First-principles data

We ran r²SCAN+rVV10 on Zn substituting for Co (next to 10 Co and 2 W) in WCo8 in I4/mmm (1 in 24) and found that its energy of substitution is 0.09 eV.
We ran r²SCAN+SOC on Ta substituting for Y (site 2 of 2) in Y3Zn2Ga4 in C2/m (1 in 9) and found that its energy of substitution is 2.41 eV.
When Al_{Co} in CdCo₂F₆ in P-31m, trigonal (substituted fraction x = 1/6) is calculated with PBEsol (remark: doubtful: it relaxed to a cell whose proportions differ from the given one's by over 8%), the energy of substitution is -5.79 eV.
We ran PBEsol on N_{C} in C₂GeInMo₄ in P-6m2, hexagonal (substituted fraction x = 1/8) and found that its energy of substitution is -0.16 eV.
When Sb_{Sn} (site 2 of 3) in Mg₄Pd₂Sn₅ in P2/m, monoclinic (substituted fraction x = 1/15) is calculated with r2SCAN (remark: doubtful), the energy of substitution is -0.01 eV.
We ran r²SCAN+D3(BJ) on Al_{Zn} (next to 4 Te) in Hg₂STe₃Zn₂ in Cm, monoclinic (substituted fraction x = 1/8) (remark: doubtful: it includes the strain energy of another functional's geometry) and found that its energy of substitution is 0.62 eV.
When Ti_{Sc} in BIr₆Sc₂ in Fm-3m, cubic (substituted fraction x = 1/8) is calculated with r²SCAN+SOC, the energy of substitution is 0.04 eV.
When Fe substituting for Rh in RhAuSn2 in P-3m1 (1 in 9) is calculated with PBEsol, the energy of substitution is 1.28 eV.
When In_{Ti} (site 1 of 2) in Hf₂S₁₀Ti₂Zr in P3m1, trigonal (substituted fraction x = 1/6) is calculated with HSE06 (remark: doubtful: it includes the strain energy of another functional's geometry), the energy of substitution is 4.09 eV.
We ran BEEF-vdW on Ir_{Au} (next to 10 Au and 2 Sn) in zeta′-Au₅Sn (substituted fraction x = 1/20) (remark: doubtful: it includes the strain energy of another functional's geometry) and found that its energy of substitution is 1.01 eV.
We ran PET-OMat-S (machine-learned potential) on Lu_{Cd} in chalcopyrite cadmium germanium arsenide in I-42d, tetragonal (substituted fraction x = 1/8) and found that its energy of substitution is -1.12 eV.
We ran PET-OMat-S (machine-learned potential) on Ga_{Si} (site 1 of 2) in Hf₂MoPtSi₂ in Pmc2₁, orthorhombic (substituted fraction x = 1/8) and found that its energy of substitution is 0.89 eV.
When As substituting for S (site 1 of 2) in Zr4S2Se5Te in P3m1 (1 in 6) is calculated with PBEsol (remark: doubtful: it includes the strain energy of another functional's geometry), the energy of substitution is 2.41 eV.
When I_{Cl} in Br₂ClTl₃ in C2/m, monoclinic (substituted fraction x = 1/5) is calculated with HSE06, the energy of substitution is 0.56 eV.
We ran PET-OMat-S (machine-learned potential) on Mo_{Ti} in Co₁₂NbTaTi₂ in P4/mmm, tetragonal (substituted fraction x = 1/4) and found that its energy of substitution is 0.90 eV.
When Pb_{Si} in Sc₅Si₃ in P6₃/mcm, hexagonal (substituted fraction x = 1/12) is calculated with PBEsol, the energy of substitution is 1.03 eV.
We ran mBEEF on Pt_{Co} in CoMn₃Si₂V₂ in R3m, rhombohedral (substituted fraction x = 1/4) (remark: doubtful: it includes the strain energy of another functional's geometry) and found that its energy of substitution is 0.23 eV.
When Ta_{Zr} (14-fold site) in Ga₄Zr₅ in P6₃/mcm, hexagonal (substituted fraction x = 1/20) is calculated with PBEsol, the energy of substitution is 0.50 eV.
We ran r2SCAN on Hf substituting for Sc in Sc3C2 in R-3c (1 in 18) and found that its energy of substitution is -0.21 eV.
When Si_{Sb} in SSb₃Te₄Y₈ in R-3m, rhombohedral (substituted fraction x = 1/6) is calculated with PBEsol, the energy of substitution is 0.35 eV.
We ran r²SCAN+SOC on Sn substituting for Sb (next to 1 Al and 3 In) in In5AlAs4Sb2 in P1 (1 in 4) (remark: doubtful: it includes the strain energy of another functional's geometry) and found that its energy of substitution is 0.97 eV.
When Sr_{Ba} in Ruddlesden-Popper barium orthostannate (substituted fraction x = 1/10) is calculated with rev-vdW-DF2 (remark: doubtful: it includes the strain energy of another functional's geometry), the energy of substitution is 0.07 eV.
When Be substituting for Al in MnAl in Pm-3m (1 in 16) is calculated with vdW-DF-cx (remark: doubtful: it includes the strain energy of another functional's geometry), the energy of substitution is 0.53 eV.
We ran PBEsol on C_{Ge} in GeSi₅ in P2, monoclinic (substituted fraction x = 1/8) and found that its energy of substitution is 1.14 eV.
When Hg_{Ag} (10-fold site) in AgO₂Sr in C2/m, monoclinic (substituted fraction x = 1/6) is calculated with r2SCAN, the energy of substitution is 0.04 eV.
When Co_{Zn} in Au₂SnSrZn in I-4m2, tetragonal (substituted fraction x = 1/5) is calculated with LDA (remark: doubtful: it includes the strain energy of another functional's geometry), the energy of substitution is 1.33 eV.
When P_{O} in ferroelectric lithium tantalate in R3c, rhombohedral (substituted fraction x = 1/24) is calculated with PBEsol, the energy of substitution is 7.56 eV.
We ran HSE06 on Sb_{Se} (site 2 of 10) in a sheet of Hf₃Se₁₀TiZr (substituted fraction x = 1/20) (remark: doubtful: it includes the strain energy of another functional's geometry) and found that its energy of substitution is 2.78 eV.
We ran HSE06 on P_{N} (next to 1 C) in manganese dicyanamide (MnC₄N₆) in P4₂/mnm, tetragonal (substituted fraction x = 1/24) (remark: not the ground state) and found that its energy of substitution is 1.73 eV.
When Ir substituting for Rh in Sc4RhCo2Zn in R-3m (1 in 4) is calculated with r2SCAN, the energy of substitution is -0.34 eV.
We ran HSE06 on Cd_{Nb} in D022 NbPd₃ in I4/mmm, tetragonal (substituted fraction x = 1/9) and found that its energy of substitution is 0.44 eV.
When Mg_{Ti} in NTi₂Zn MAX phase (substituted fraction x = 1/16) is calculated with SOGGA11 (remark: doubtful: it includes the strain energy of another functional's geometry), the energy of substitution is 1.68 eV.